Simulation summary

Task: estimate the r2SCAN result for Fe5Se4 [No. 87].
Answer: nearest-neighbour spacing d(Fe–Fe) 2.45 Å and closest Fe–Se contact distance 2.49 Å

Q: What does r2SCAN give for MoPt2-type VPt2 [Immm]?
A: The nearest-neighbour spacing d(Pt–Pt) is 2.70 Å and the closest V–Pt contact distance is 2.71 Å.

Q: What does r2SCAN+U give for Sr2La2MgMnO8 [No. 12]?
A: The closest Mn–O contact distance is 1.83 Å, the closest Mg–O contact distance is 1.92 Å, the closest La–O contact distance is 2.33 Å and the closest Sr–O contact distance is 2.51 Å.

Task: estimate the r2SCAN result for Rb8In11 [No. 167].
Answer: nearest-neighbour spacing d(In–In) 2.98 Å and closest Rb–In contact distance 3.76 Å

Task: estimate the r2SCAN result for Y3Mg4Au4 [Immm].
Answer: closest Mg–Au contact distance 2.71 Å and closest Y–Au contact distance 3.01 Å

Task: estimate the r2SCAN result for KSi2O3N [No. 182].
Answer: closest Si–N contact distance 1.63 Å, closest Si–O contact distance 1.65 Å and closest K–N contact distance 2.87 Å

Task: estimate the r2SCAN result for V4W3Mo [No. 47].
Answer: closest V–Mo contact distance 2.64 Å and closest V–W contact distance 2.65 Å

Q: What does r2SCAN+rVV10 give for KCuAsCl6 [No. 5]?
A: The closest Cu–Cl contact distance is 2.26 Å, the closest As–Cl contact distance is 2.31 Å and the closest K–Cl contact distance is 3.03 Å.